First-principles data

FeCo3Be4 in Im-3m
functional: r2SCAN meta-GGA
mass density: 6.35 g/cm3
energy above the convex hull of competing phases: 83 meV atom⁻¹
cohesive energy: 4.39 eV atom⁻¹
total DOS at the Fermi energy: 0.52 per eV per atom

Cs6InO3 in C2/m
functional: r2SCAN+rVV10
mass density: 2.92 g/cm3
energy above the convex hull of competing phases: 71 meV atom⁻¹
cohesive energy: 2.66 eV atom⁻¹
total DOS at the Fermi energy: 0.38 per eV per atom

MnO in I-4m2
functional: r2SCAN+U
mass density: 4.46 g/cm3
experiment: MnO (Fm-3m): density = 5.39 g/cm³ (single crystal, 298 K)

Li2CoSi3 in P63/mmc
functional: r2SCAN meta-GGA
mass density: 3.34 g/cm3
energy above the convex hull of competing phases: 39 meV atom⁻¹
cohesive energy: 3.94 eV atom⁻¹
total DOS at the Fermi energy: 0.28 per eV per atom

RbPrO2 in R-3m
functional: r2SCAN+rVV10
mass density: 5.63 g/cm3
energy above the convex hull of competing phases: -111 meV atom⁻¹

MgTi2O5 in Cc
functional: r2SCAN meta-GGA
mass density: 3.95 g/cm3
energy above the convex hull of competing phases: 24 meV atom⁻¹
cohesive energy: 6.40 eV atom⁻¹
experiment: MgTi2O5 (Cmcm): density = 3.58 g/cm³

La2AlBr3 in P-3m1
functional: r2SCAN meta-GGA
mass density: 4.50 g/cm3
energy above the convex hull of competing phases: 76 meV atom⁻¹
cohesive energy: 4.23 eV atom⁻¹
total DOS at the Fermi energy: 0.58 per eV per atom

PdSnTe2 in I-42d
functional: r2SCAN+rVV10
mass density: 7.93 g/cm3
energy above the convex hull of competing phases: 206 meV atom⁻¹
cohesive energy: 3.37 eV atom⁻¹
total DOS at the Fermi energy: 0.24 per eV per atom

Pt2Al3Ge in Pnma
functional: r2SCAN meta-GGA
mass density: 8.77 g/cm3
energy above the convex hull of competing phases: 72 meV atom⁻¹
cohesive energy: 5.16 eV atom⁻¹
total DOS at the Fermi energy: 0.34 per eV per atom

TiW3O8 in Pm
functional: r2SCAN+U
mass density: 9.27 g/cm3

Y2Ir3Ge5 in P4/mnc
functional: r2SCAN meta-GGA
mass density: 10.59 g/cm3
energy above the convex hull of competing phases: 133 meV atom⁻¹
cohesive energy: 5.55 eV atom⁻¹
total DOS at the Fermi energy: 0.40 per eV per atom

LiYFeH6 in F-43m
functional: r2SCAN meta-GGA
mass density: 3.61 g/cm3
energy above the convex hull of competing phases: -84 meV atom⁻¹
cohesive energy: 3.25 eV atom⁻¹

Ti4BCS2 in P-3m1
functional: r2SCAN meta-GGA
mass density: 4.49 g/cm3
energy above the convex hull of competing phases: 32 meV atom⁻¹
cohesive energy: 6.11 eV atom⁻¹
total DOS at the Fermi energy: 0.45 per eV per atom

ZrSnO4 in I41md
functional: r2SCAN meta-GGA
mass density: 6.06 g/cm3
energy above the convex hull of competing phases: 66 meV atom⁻¹
cohesive energy: 6.12 eV atom⁻¹

CsTiBO4 in P63mc
functional: r2SCAN meta-GGA
mass density: 3.92 g/cm3
cohesive energy: 6.07 eV atom⁻¹

Cs2CuVO4 in C2/m
functional: r2SCAN+U
mass density: 4.10 g/cm3
energy above the convex hull of competing phases: 22 meV atom⁻¹

LiNbWO6 in R3
functional: r2SCAN meta-GGA
mass density: 5.98 g/cm3
cohesive energy: 6.24 eV atom⁻¹

CsRb5BaSi8O20 in Pm
functional: r2SCAN meta-GGA
mass density: 3.38 g/cm3
energy above the convex hull of competing phases: 42 meV atom⁻¹
cohesive energy: 5.67 eV atom⁻¹

TiPd5Hg2 in P4/mmm
functional: r2SCAN meta-GGA
mass density: 12.66 g/cm3
energy above the convex hull of competing phases: 53 meV atom⁻¹
cohesive energy: 3.65 eV atom⁻¹
total DOS at the Fermi energy: 0.21 per eV per atom

LuHO in P21/c
functional: r2SCAN meta-GGA
mass density: 8.29 g/cm3
energy above the convex hull of competing phases: 46 meV atom⁻¹
cohesive energy: 5.59 eV atom⁻¹

RbBaBi in P-62m
functional: r2SCAN meta-GGA
mass density: 5.05 g/cm3
energy above the convex hull of competing phases: 68 meV atom⁻¹
cohesive energy: 2.53 eV atom⁻¹

Hf2ZrN4 in Cmcm
functional: r2SCAN meta-GGA
mass density: 9.99 g/cm3
energy above the convex hull of competing phases: -3 meV atom⁻¹
cohesive energy: 7.22 eV atom⁻¹

V2Mo2C3 in I4/mmm
functional: r2SCAN meta-GGA
mass density: 7.37 g/cm3
energy above the convex hull of competing phases: 100 meV atom⁻¹
cohesive energy: 6.52 eV atom⁻¹
total DOS at the Fermi energy: 0.49 per eV per atom

In3As2P in P3m1
functional: r2SCAN+rVV10
mass density: 5.34 g/cm3
energy above the convex hull of competing phases: 5 meV atom⁻¹
cohesive energy: 3.29 eV atom⁻¹